Simulation summary

* interstitial H near the interface of pseudomorphic Si on Si0.75Ge0.25(001), Si₀.₇₅Ge₀.₂₅ side of interface 1, 4.1 Å in, coordinated by 2 Si when charged +1 and by 1 Si when charged -1: HISS (remark: one site in one model; the same calculation in HSE06 missed its lab check) Fermi level position above the Si₀.₇₅Ge₀.₂₅ VBM where the stable charge state changes between +1 and -1 0.77 eV
* interfacial Ni at coincident Mo(110)/3C-SiC(111) (Si-terminated), lowest-energy interstitial site, 1 solute per 0.84 nm², 6:5 surface-cell coincidence, twist 19.5°, SiC strain 2.3% and 0.2%: r²SCAN (remark: not checked against measurements; an idealized interface, with no sites tried inside the SiC) ΔE_seg (bulk Mo substitutional reference, negative = exothermic segregation) -0.59 eV
* amorphous GeSe network, reaction Ge-Se + CH3OH → Ge-OCH3 + H-Se of one molecule with one Ge-Se bond, one scissile bond of 2.36 Å selected for a low-lying transition state, with 4 Se around the target Ge and 2 Ge around the leaving Se, whose other bond is at 97° to it: transition-state theory on r2SCAN+rVV10 (remark: not checked against measurements; a learned potential made the glass; a higher saddle may lie on the way; no tunnelling or back reaction) log10 of the pre-exponential factor in s⁻¹ at 25 °C, including the zero-point contribution 14.7, lg k at 400 °C (rate constant k in s⁻¹, reactant molecule already beside the bond) 3.7, log10(r/s⁻¹) for the per-bond rate r at 400 °C and an equilibrium gas pressure of 1 bar 1.0, log10 of the pre-exponential factor in s⁻¹ at 400 °C, including the zero-point contribution 13.2, lg k at 900 °C (rate constant k in s⁻¹, reactant molecule already beside the bond) 7.3, log10(r/s⁻¹) for the per-bond rate r at 900 °C and an equilibrium gas pressure of 1 bar 2.6
* wurtzite AlN, beryllium–silicon defect pair (Be_Al–Si_Al), charge +1, spin 1/2, about Cs symmetry, nucleus: Si with 4 N at 1.77 to 1.78 Å, part of the defect, 4.97 Å from the atom with the most spin: DD-PBE0 on HSE06 geometries (remark: the isotropic part lacks core polarization) ²⁹Si isotropic hyperfine coupling constant -0.61 MHz, axial component b of the ²⁹Si hyperfine tensor (A∥ = a + 2b) -0.35 MHz
* adsorbate-free 4H-SiC(112̄0), etch step Br2(g) → Br (on 1 C and 1 Si) + Br (on 1 Si) (Br2 breaking its Br-Br bond), lateral cell area of 1.07 nm²: rev-vdW-DF2//r2SCAN+rVV10 (remark: not checked against measurements) activation barrier relative to the adsorbed state 0.00 eV, relative energy of the transition state, with the separated reactants as zero -1.41 eV, activation energy of the reverse reaction 0.57 eV
* the aqueous cleavage of the Si-N bond of Si(CH3)(NH2)2-NHSiH3 (a cluster model of SiCN) by HF with HCl, 3 further explicit waters, etchant at 1 mol/L, its parts already together, associative path: LC-ωPBE-D3(BJ)/SMD//B3LYP-D4 (remark: this method missed its lab check; probably overstates the barrier, as another protonated group would leave first; ωB97M-V's Si-N barriers are far below those from measured etch rates) free energy of activation ΔG_act (25 °C, max. rise from reactants or any prior minimum) 54.6 kJ mol⁻¹, common logarithm of the transition-state theory (TST) rate per bond per second with 1 molar pre-associated etchant at 25 °C 3.2
* migration of N interstitials along the (111) twin boundary in NiSi with the MnP structure: GGA-PBEsol (remark: not checked against measurements) defect segregation energy, E_seg, from the NiSi bulk to the boundary (negative for attraction) -1.19 eV
* zinc-blende GaP, substitutional silver on the gallium site, lowest formation energy configuration for each q: HSE (remark: the spin is unsure; not checked against measurements) ε(0/-1) − E_VBM at ΔV/V = -1.5% (hydrostatic) 0.437 eV, ε(0/-1) − E_VBM at ΔV/V = +1.5% (hydrostatic) 0.439 eV, (0/-1) transition level above the valence band maximum under -2% biaxial (001) in-plane strain, for the lowest-energy orientation 0.426 eV, (0/-1) transition level above the valence band maximum under +2% biaxial (001) in-plane strain, for the lowest-energy orientation 0.255 eV, (0/-1) charge transition level above the VBM at -1% strain under uniaxial stress along [110], most favorable defect orientation 0.347 eV, (0/-1) charge transition level above the VBM at +1% strain under uniaxial stress along [110], most favorable defect orientation 0.432 eV
* 2H-MoS₂ (P6₃/mmc), vacancy–hydrogen defect pair (Vac_S–Hᵢ), 2H polytype, at the measured lattice, charge -1, C3v symmetry, local vibrational mode: the highest of 2: HSE harmonic wavenumber 1125 cm⁻¹
* zircon (ZrSiO₄), interstitial magnesium atom, μ_i = μ_i(pure element) for every species: HSE (remark: a lower state may be missing; not checked against measurements) midgap formation energy -0.40 eV, favored charge state for the Fermi level at the gap center 2 e, formation energy at the VBM for charge state +2 -6.86 eV, formation energy at the VBM for charge state +1 -1.61 eV, formation energy at the VBM for charge state 0 3.75 eV
* InF₃ (011̄2), ligand transfer F* + AlCl(CH3)2 → Cl* + AlF(CH3)2, which hands Cl to a top In atom (originally bonded to 6 F; already with 2 Cl in place of as many F), lateral cell area of 1.17 nm²: ωB97M-V//r2SCAN+rVV10 (remark: not checked against measurements; the ligand ends on another atom) reaction energy from the separated reactants to the separated products -0.24 eV
* gas-phase reaction Ru(chd)(CO)2 + Si(OH)2(OSiH3)2 → RuH(OSi(OH)(OSiH3)2)(chd)(CO)2, second reactant: a molecular model of a geminal silanol; surface modeled: silica; chd: 1,3-cyclohexadiene: ωB97M-V//ωB97X-D3(BJ) (remark: not checked against measurements; the new group bends back onto the metal, which a surface may not allow) enthalpy of reaction at 298 K -55.0 kJ mol⁻¹, Δ_rG(100 °C, 1 bar) 29.0 kJ mol⁻¹, Δ_rG(200 °C, 1 bar) 51.7 kJ mol⁻¹, Δ_rG(300 °C, 1 bar) 74.2 kJ mol⁻¹, Δ_rG(400 °C, 1 bar) 96.6 kJ mol⁻¹
* amorphous ternary oxide containing indium and zinc in a mole ratio of 2 to 1, O atom (bonded to 4 In; 3.26 Å from the defect) at an O vacancy with one H 4.4 Å away (charge -1; as H on metal; the missing O was bonded to 2 In and 2 Zn; the metals nearest to the vacant site are In at 1.8 Å, In at 2.0 Å, Zn at 2.2 Å, Zn at 3.2 Å and In at 3.5 Å): r²SCAN (remark: not checked against measurements; a learned potential made the glass; the structure isn't a minimum in HSE06; it may ionize in a larger cell; metals trap two of the electrons, and in HSE06 such forms are almost never as stable as charge +1; without the cell's charged background, about 0.2 eV higher per unit of positive charge; with the core hole its sign may differ) initial-state O 1s core-level binding energy shift relative to the O average in the defect-free film 0.03 eV, change in the atom's initial-state O 1s binding energy on introducing the defect -0.05 eV
* amorphous ternary oxide containing indium and zinc in a mole ratio of 1 to 1, Zn atom (bonded to 4 O; 3.82 Å from the defect) at an O vacancy holding one H (charge +1; as H on metal; the missing O was bonded to 1 In and 2 Zn; nearest metals Zn at 1.8 Å, Zn at 1.9 Å, In at 2.4 Å, In at 3.4 Å and Zn at 3.5 Å): HSE06 on r2SCAN geometries (remark: such values missed their lab check; a learned potential made the glass) QCC C_Q for Zn-67 17.9 MHz
* interstitial O in amorphous In-Ga-Zn oxide (In:Ga:Zn = 5:1:6), at a site where it rests at charge 0 as a peroxide ion, with O bonded to In at 2.17 Å, Zn at 2.21 Å, In at 2.55 Å, and O bonded to In at 2.13 Å, In at 2.38 Å, In at 2.41 Å: DD-PBE0 (remark: a learned potential made the glass; not checked against measurements, and a related check on crystals missed; one site in one model) (0/−2) level's depth below the conduction band minimum 1.08 eV, (0/−2) level relative to the valence band maximum 1.74 eV
* β-Ga2O3 (C2/m), Rh on Ga's site, charge +2, spin 1, on the Ga site with 6 O at a mean 2.00 Å, about Cs symmetry, nucleus: O with 1 Rh at 1.91 Å and 2 Ga at 1.91 Å, 1.91 Å from the atom with the most spin: PBEsol on HSE06 geometries (remark: the sign means little, as η is near 1) e²qQ/h for ¹⁷O 4.68 MHz
* amorphous In-Ga-Zn oxide (In:Ga:Zn = 3:2:1), Ga atom (neighbours O at 1.85, 1.85, 1.86 and 1.89 Å; nearest metal Ga at 3.21 Å; 2.63 Å from the defect) at interstitial H (charge +1; as a hydroxyl; nearest metals Zn at 2.4 Å, In at 2.5 Å, Zn at 2.5 Å, Ga at 2.6 Å and Zn at 2.7 Å): HSE06 ΔSCF on r2SCAN geometries (remark: not checked against measurements; a learned potential made the glass; without the cell's charged background, about 0.2 eV higher per unit of positive charge) Ga 2p core-level binding energy shift relative to the Ga average in the defect-free film 0.26 eV
* MgO (Fm3̄m), substitutional hafnium on the magnesium site, charge 0, spin 1, about C2h symmetry, nucleus: Mg with 6 O at 2.07 to 2.11 Å, 3.05 Å from the atom with the most spin, mean of 2 alike: PBEsol on HSE06 geometries (remark: another electronic state than HSE06's; not a gapped ground state in this method; the isotropic part lacks core polarization) isotropic part of the ²⁵Mg hyperfine tensor -4.98 MHz, anisotropic ²⁵Mg hyperfine coupling constant b (A∥ = a + 2b) -0.08 MHz
* clean GaN(101̄0) with adsorbed SiF₄, molecular adsorption, coverage 1.01 nm⁻²: r2SCAN+rVV10 (remark: partly dissociated, with a bond stretched by over 18%) adsorbate net charge from Bader analysis -0.04 e, vacuum-level change caused by the adsorbate 0.74 eV
* P/1H-WSe₂ (one P atom, pristine free-standing monolayer), at a site where it displaces an atom of the sheet: r2SCAN+rVV10 (remark: bonds of the sheet break open) out-of-plane distance from the sheet's midplane 1.45 Å, distance to the defect center projected onto the sheet plane 1.88 Å, smallest separation between the guest phosphorus and any selenium atom of the host sheet 2.12 Å, smallest separation between the guest phosphorus and any tungsten atom of the host sheet 2.40 Å
* clean (100) surface of silicon with p(2×2) ordering of buckled dimers, surface Si atom (bonded to 3 Si, and to Mo of the adsorbate; 0.4 Å below the adsorbate-free surface's top heavy atom) beside reacted MoO2Cl2 (split into ClMoO2 (on Si) and Cl (on Si)), coverage 0.85 × 10¹⁴ cm⁻²: PBEsol ΔSCF on r2SCAN+rVV10 geometries (remark: its lab check passed, but had no case like this; other products may be lower) Si 2p3/2 core-level binding energy (CLBE, from the surface's pre-adsorption vacuum level, aligned to one measured peak) 104.10 eV, Si 2p3/2 chemical shift referenced to the substrate's own Si 2p3/2 line -0.24 eV
* W_Ga + H near the interface of amorphous SiO₂ on amorphous InGaZnO₄, in the amorphous InGaZnO₄, 0.3 Å away from interface 1: HSE (remark: one site in one model; the glass itself may hold the carrier; the passivant doesn't stay bonded at the defect; its depth differs with its charge; not checked against measurements) thermodynamic transition level ε(+3/+2) relative to the valence band maximum of amorphous InGaZnO₄ 2.34 eV
* added Ni atom in a-La₂Hf₂O₇, charge state -1, averaged over the lowest-energy site in each cell: r²SCAN (remark: a learned potential made the glass) net atomic charge of Ni from Bader analysis -0.17 e, spin moment of the whole cell (N↑ − N↓) 1 μB
* MoP (P6̄m2), vacancy-assisted chromium migration, Mo-site substitutional–vacancy pair, vacancy also on the Mo site: r²SCAN (remark: not checked against measurements) impurity–vacancy binding energy (positive if attractive) 0.02 eV